DFT results

CsCl-type rhodium aluminide | derived from r²SCAN, and from the RPA on the lowest face (on RPBE's orbitals, with r²SCAN's relaxation) | shear modulus–atomic spacing product normalised to the RPA surface energy γ_RPA: 12.9
SrZn3Ga in I4mm, #107 | derived from r²SCAN, and from the RPA on the lowest face (on RPBE's orbitals, with r²SCAN's relaxation) | shear modulus–atomic spacing product normalised to the RPA surface energy γ_RPA: 9.1
Ta3Ni2 in I4/mmm, #139 | derived from r²SCAN, and from the RPA on the lowest face (on RPBE's orbitals, with r²SCAN's relaxation) | shear modulus–atomic spacing product normalised to the RPA surface energy γ_RPA: 5.85
D022 WNi3 | derived from r²SCAN, and from the RPA on the lowest face (on RPBE's orbitals, with r²SCAN's relaxation) | shear modulus–atomic spacing product normalised to the RPA surface energy γ_RPA: 8.8
ErCo2Si2 in I4/mmm, #139 | derived from r²SCAN, and from the RPA on the lowest face (on RPBE's orbitals, with r²SCAN's relaxation) | shear modulus–atomic spacing product normalised to the RPA surface energy γ_RPA: 13.2
BaNi2Zn in Pmma, #51 | derived from r²SCAN, and from the RPA on the lowest face (on RPBE's orbitals, with r²SCAN's relaxation) | shear modulus–atomic spacing product normalised to the RPA surface energy γ_RPA: 18.5
WZn3 in Pm-3m, #221 | derived from r²SCAN, and from the RPA on the lowest face (on RPBE's orbitals, with r²SCAN's relaxation) | shear modulus–atomic spacing product normalised to the RPA surface energy γ_RPA: 10.5
β′-AgZn in Pm-3m | derived from r²SCAN, and from the RPA on the lowest face (on RPBE's orbitals, with r²SCAN's relaxation) | shear modulus–atomic spacing product normalised to the RPA surface energy γ_RPA: 5.39
YTiNi in P4/nmm, #129 | derived from r²SCAN, and from the RPA on the lowest face (on RPBE's orbitals, with r²SCAN's relaxation) | shear modulus–atomic spacing product normalised to the RPA surface energy γ_RPA: 7.37
γ''-NbNi3 in I4/mmm | derived from r²SCAN, and from the RPA on the lowest face (on RPBE's orbitals, with r²SCAN's relaxation) | shear modulus–atomic spacing product normalised to the RPA surface energy γ_RPA: 8.5
NiIrSi in F-43m, #216 | derived from r²SCAN, and from the RPA on the lowest face (on RPBE's orbitals, with r²SCAN's relaxation) | shear modulus–atomic spacing product normalised to the RPA surface energy γ_RPA: 9.13